Computed values

r2SCAN on HSE06 geometries predicts that the Vac$_\text{C}$-B$_\text{C}$ complex in 3C-CSi (3C polytype, charge 0, spin 1/2, about Cs symmetry, nucleus: C with 4 Si at 1.87 to 1.88 Å, 1.87 Å from the atom with the most spin, mean of 2 alike) (remark: in a test radical the isotropic part was over 25% off the all-electron value) has an A$_{iso}$(¹³C) of 21.9 MHz and an anisotropic ¹³C HFC A$_{aniso}$ (A∥ = A$_{iso}$ + 2A_aniso) of 3.51 MHz.
ωB97X-D3(BJ) predicts that the first-order saddle point for formation of SiHCl$_2$ and HBr from SiH$_2$Cl$_2$ and atomic Br via gas-phase abstraction (on the doublet potential energy surface) has a breaking silicon–hydrogen bond distance of 2.66 Å, a bond order (Mayer) of the Si–H bond undergoing cleavage of 0.06, a r_Br–H (forming bond) of 1.43 Å and a Mayer bond order of the incipient Br···H bond of 0.94.
transition-state theory on HSE06-D3(BJ)//r2SCAN+rVV10 predicts that the reaction O-H* + TaF5 → O-TaF4* + HF (first ligand exchange) on hydroxylated m-HfO$_2$(-111) with 2.3 terminal and 2.3 bridging OH per nm² (1.31 nm² surface cell) (remark: r2SCAN+rVV10 missed its lab check on barriers; a higher saddle may lie on the way; a lower path may exist; the products lie above the transition state) has a log10(k/s⁻¹) from the adsorbed state at 100 °C of -3.4, a log10(k/s⁻¹) from the adsorbed state at 200 °C of 0.0, a log10(k/s⁻¹) from the adsorbed state at 300 °C of 2.2 and a log10(k/s⁻¹) from the adsorbed state at 400 °C of 3.7.
TASK predicts that S on Si's site near the interface of pseudomorphic Si0.75Ge0.25 on Si(001) (2.1 Å from interface 1 on the Si$_{0.75}$Ge$_{0.25}$ side, site with 4 Si neighbors) (remark: one site in one model; shallow levels aren't counted) has a stable charge state at the VBM of Si$_{0.75}$Ge$_{0.25}$ of 2 e and a stable defect charge state at E$_F$ = E$_C$ of Si$_{0.75}$Ge$_{0.25}$ of 0.00 e.
DLPNO-CCSD(T)/CBS//B3LYP-D4 plus ωB97M-V/SMD solvation predicts that acid hydrolysis of the Si–O bond in the SiO$_2$ cluster model Si(OH)$_2$F-OSi(OH)$_3$ by aqueous H$_3$O⁺ (associative path, 1 extra explicit water, 1 M etchant) (remark: this method missed its lab check; with so few waters the separated reactants lie too high, so the etchant seems too reactive) has a ΔG(INT3, adduct) vs. separated reactants at 25 °C of 92.8 kJ/mol and a Gibbs free energy of the product complex relative to the separated reactants at 25 °C of 51.8 kJ/mol.
ωB97M-V/SMD//B3LYP-D4 predicts that the aqueous cleavage of the Ge-Si bond of GeH(SiH3)2-SiH3 (a cluster model of SiGe) by acid hydrolysis with H3O⁺ (3 further explicit waters, etchant at 1 mol/L, direct path with no adduct) (remark: this method missed its lab check; the change with temperature is unreliable; ωB97M-V's barriers for Ge and SiGe are far above those from measured etch rates) has a ΔG‡(80 °C, largest rise from reactants or any earlier minimum) of 218.5 kJ/mol, a log10 k (Eyring, per bond, k in s⁻¹, 80 °C, 1 M etchant) of -19.4, a ΔG‡(160 °C, largest rise from reactants or any earlier minimum) of 232.7 kJ/mol and a log10 k (Eyring, per bond, k in s⁻¹, 160 °C, 1 M etchant) of -15.1.
hybrid DFT (HSE06) predicts that the point defect Fe$_\text{Al}$ in CuAu-ordered Ga$_{0.5}$Al$_{0.5}$As (space group P-4m2) (chemically ordered alloy, elemental reservoirs (Δμ$_i$ = 0 for all species)) (remark: a hybrid suits this metal reservoir poorly; not checked against measurements) has a defect formation energy with E$_F$ halfway between the VBM and CBM of 1.32 eV, a stable charge state q at midgap E$_F$ of -1 e, a ΔE$_f$(q = 0) with the Fermi energy at the VBM of 1.67 eV and a ΔE$_f$(q = -1) with the Fermi energy at the VBM of 2.25 eV.
DFT (r2SCAN) gives the (111) face of AuCu$_3$ (space group Pm-3m) (L12 structure, 17.2 Å slab, relaxed in the 1×1 cell, cut between atomic planes 2.16 Å apart, with Cu and Au outermost on both sides, for the outermost Au atom) an out-of-plane displacement Δz from the bulk site (positive outward) of 0.05 Å, a lateral displacement relative to the bulk-terminated position of 0.00 Å, a Bader charge of -0.53 e and a minimum Au-Cu distance of 2.642 Å.
DFT (PBEsol) gives Pt at the coincidence interface of Mo(110) with β-Si3N4(0001) (one solute atom per 1.05 nm², matched at 15:2 surface cells, rotated by 19.5°, Si3N4 strained by 3.6% and 1.5%) (remark: the same calculation in r2SCAN missed its lab check; an idealized interface, with no sites tried inside the Si3N4; the fracture surfaces are metastable; the parted face has a broken bond, near which the guest sits; includes a transfer of charge that parted faces wouldn't have) a Rice-Wang change in work of separation per solute atom, solute on the Si$_3$N$_4$ fracture surface (negative if embrittling) of 0.98 eV.
r2SCAN on HSE06 geometries predicts that the point defect Pd$_\text{Al}$ in wurtzite AlN (space group P6$_3$mc) (charge -2, spin 1/2, about Cs symmetry, nucleus: N with 4 Al at 1.89 to 1.91 Å, 3.15 Å from the atom with the most spin) has a ¹⁴N nuclear quadrupole coupling constant of -0.09 MHz and an atomic spin population (Voronoi partitioning) of 0.028 electrons.
HISS gives an O-vacancy defect near the HfO$_2$(100) (orthorhombic)/SiO$_2$ (amorphous) interface (at a depth of 5.7 Å in amorphous SiO$_2$ from interface 1, 2-fold coordinated by Si) (remark: one site in one model; includes a wider rearrangement of the stack; not converged with the cell's size; the same calculation in HSE06 missed its lab check) an ε(0/-2) − E$_{VBM}$ (orthorhombic HfO$_2$) of 6.10 eV.
HSE06-D3(BJ)//r2SCAN+rVV10 gives the reaction N-AlEt2* + N2H4 → N-AlEt(NHNH2)* + C2H6 (co-reactant's ligand exchange; following N-H* + AlEt3 → N-AlEt2* + C2H6; the grafted Al is bonded to one N and two NH2 of the surface) on β-Si$_3$N$_4$(0001) surface with 6.0 NH$_2$/nm² and 6.0 NH/nm² (1.50 nm² surface cell) a theoretical E$_{gap}$ (thin slab, incl. surface states, before reaction) of 4.41 eV, an ε$_{HOMO}$ of the starting slab relative to the vacuum level of -5.27 eV, a position of the initial slab's lowest empty electronic state relative to E$_{vac}$ of -0.86 eV, a theoretical band gap of the thin slab at the transition state (surface states included) of 3.04 eV, a theoretical gap between the highest occupied and lowest unoccupied levels of the reacted thin slab (surface states included, any gaseous product removed) of 4.26 eV and a post-reaction HOMO level of the slab relative to E$_{vac}$ (any gaseous by-product removed) of -5.27 eV.
r2SCAN+rVV10 gives the band of the Ge-O stretch of O bonded to Ge and Mo (mixed with the Mo-O stretch of O bonded to Ge and Mo; one mode per cell) at the reacting site after the step O-H* + MoO2Cl2 → O-MoO2Cl* + HCl on Ge(100)-(2×1), with one OH and one H on each dimer, and every OH on the same side of the row (1.3 nm² cell) (remark: not checked against measurements; the product may have lower forms) an IR intensity per cell with the field normal to the surface of 0.8 km/mol.
r2SCAN+rVV10 gives the band of the in-plane vibration of H bonded to three Ir (the lower in wavenumber of 2 such; one mode per cell) at the reacting site after the step Me* → CH2* + H* (earlier: Me is adsorbed alone) on bare iridium (111) substrate (1.0 nm² supercell) (remark: not checked against measurements; other bonds also changed, which the equation doesn't show; the product may have lower forms) an IR intensity per cell with the field normal to the surface of 0.1 km/mol.
r2SCAN on HSE06 geometries gives the Sn$_\text{C}$-Be$_\text{C}$ complex in diamond (C) (charge +1, spin 1/2, about Cs symmetry, nucleus: C with 4 C at 1.52 to 1.55 Å, 2.37 Å from the atom with the most spin, mean of 4 alike) (remark: in a test radical the isotropic part was over 25% off the all-electron value) an A$_{iso}$(¹³C) of 9.08 MHz and an anisotropic ¹³C HFC A$_{aniso}$ (A∥ = A$_{iso}$ + 2A_aniso) of 2.99 MHz.
LAK on r2SCAN geometries predicts that ZnO in the P63mc structure containing 5.9×10²⁰ boron impurities per cubic centimeter on 1.39% of the zinc lattice positions (periodic charge-neutral doping, pristine r2SCAN lattice constants, SOC not included) (remark: the same calculation in HSE06 missed its lab check) has a theoretical bandgap shift of the undoped host with the same number of added electrons and a uniform compensating background of -0.004 eV, an absorption-edge upshift ΔE (undoped host + jellium, same electron concentration n) of 0.920 eV, a m*$_{opt}$ (undoped host + jellium, same electron concentration) of 0.398 m_e and an unscreened ħω_p (undoped host, same electron count, jellium background) of 1.43 eV.
transition-state theory on ωB97M-V//r2SCAN+rVV10 gives the reaction O-Ni(C5H5)* + HCOOH → O-Ni(O2CH)* + CpH (co-reactant's ligand exchange; following O-H* + NiCp2 → O-Ni(C5H5)* + CpH; the grafted Ni is bonded to one O of the surface) on α-cristobalite SiO2(101) with 4.9 single silanols per nm² (1.63 nm² cell) (remark: r2SCAN+rVV10 missed its lab check on barriers; a barrierless path may exist; a higher saddle may lie on the way; a spin crossing wasn't calculated; the products lie above the transition state) a log10 of the reaction rate per free site in s⁻¹ from the gas at 1 Torr and 100 °C of -6.4, a log10 of the reaction rate per free site in s⁻¹ from the gas at 1 Torr and 200 °C of -5.1, a log10 of the reaction rate per free site in s⁻¹ from the gas at 1 Torr and 300 °C of -4.2, a log10 of the reaction rate per free site in s⁻¹ from the gas at 1 Torr and 400 °C of -3.5, a log10(k/s⁻¹) from the adsorbed state at 100 °C of -5.8 and a log10(k/s⁻¹) from the adsorbed state at 200 °C of -2.0.
binary-encounter-Bethe (BEB) theory on Hartree-Fock orbitals with an ωB97M-V threshold gives gaseous GeMe3(NiPr2) (name: (diisopropylamino)trimethylgermane) (remark: not checked against measurements) a σ$_{ion}$ (total, electron impact, 8 eV) of 0.131 Å², a σ$_{ion}$ (total, electron impact, 10 eV) of 0.571 Å², a σ$_{ion}$ (total, electron impact, 12 eV) of 1.18 Å², a σ$_{ion}$ (total, electron impact, 15 eV) of 3.38 Å², a σ$_{ion}$ (total, electron impact, 20 eV) of 10.1 Å² and a σ$_{ion}$ (total, electron impact, 30 eV) of 20.1 Å².
DFT (LDA) gives polar o-HfO$_2$ with 12.5% of the cations replaced by Y, placed by filling adjacent cation planes normal to its b axis in turn, and 3.12% of the O sites vacant for compensation (unstrained Hf$_{28}$Y$_4$O$_{62}$ supercell) a lattice parameter a of 5.179 Å, a b-axis lattice parameter of 5.026 Å and a unit-cell parameter c of 5.042 Å.
rev-vdW-DF2 predicts that substitutional Zn at the Mo site 2.3 Å below the Mo/Si-terminated (110) surface of tetragonal MoSi$_2$ (remark: this method missed its lab check on pure metals) has an energy to replace one molybdenum atom with zinc using the elemental solids as reservoirs of 3.30 eV and an energy of the impurity at this site relative to the same kind of site 4.6 Å deep (negative means more stable here) of -0.32 eV.
DFT (r2SCAN) gives an In atom (bonded to 5 O and 1 H; to 5 O without the defect; 2.04 Å from the defect) at an O vacancy holding one H (charge +1; as H on metal; the missing O was bonded to 3 In and 1 Zn; nearest metals Zn at 2.0 Å, In at 2.1 Å, In at 2.2 Å, In at 2.8 Å and In at 3.5 Å) in amorphous oxide of In and Zn in the atomic ratio 2:1 (remark: such values missed their lab check, which had only other elements; a learned potential made the glass) a C_Q (e²qQ/h) of ¹¹⁵In of 156 MHz and an asymmetry parameter of the nuclear quadrupole interaction of 0.78.
HISS predicts that W_Ga-H complex near the a-SiO$_2$/a-InGaZnO$_4$ interface (within non-crystalline InGaZnO$_4$, 0.3 Å from interface no. 1) (remark: one site in one model; the passivant doesn't stay bonded at the defect; includes a wider rearrangement of the stack; not checked against measurements) has a hydrogen binding energy (positive when bound, relative to the free atom) for a charge-conserving reaction at q = +1 of 2.00 eV.
r2SCAN+rVV10 predicts that Sc adatom on a free-standing 1T-PtS$_2$ monolayer with a nearest-neighbour S divacancy across the layer, one vacancy in the top and one in the bottom face (remark: not checked against measurements; the empty opening is metastable; a trap on the path costs more to leave; leaving the opening costs more) has a penetration barrier through the sheet from the landing site of 0.37 eV.
DFT (r2SCAN) gives a threefold-coordinated Si atom with one dangling bond and three C neighbours, near the interface between Al$_2$O$_3$ and 4H-SiC(0001) (0.8 Å into the 4H-SiC from interface 1, the Si face, (0001), of 4H-SiC against Al2O3, total charge 0, reaction: Si• + NH3 → Si-NH2 + H) (remark: one path at one site in one model; an end point may not be fully relaxed; the path dips below its start; not checked against measurements) an energy change from the isolated neutral dangling bond and gaseous NH$_3$ to the initial state of 0.21 eV.